DFT results

crystal & system & functional & remark & harmonic wavenumber [cm-1] & harmonic wavenumber with D in place of H [cm-1] \\
\hline
OH-terminated α-cristobalite SiO$_{2}$(101) with 4.9 single Si-OH groups per nm² & band of the Si-O stretch of O bonded to Hf and Si (mixed with the Hf-O stretch of O bonded to Hf and Si; one mode per cell) at the reacting site after the step O-Hf(C5H5)2Cl* + H2O → O-Hf(C5H5)2(OH)* + HCl (earlier: HfCp2Cl2 binds at O-H and loses Cl as HCl), supercell cross-section 1.6 nm² & r²SCAN+rVV10 & such values missed their lab check in r2SCAN+rVV10; the product may have lower forms & 1073 & 1073 \\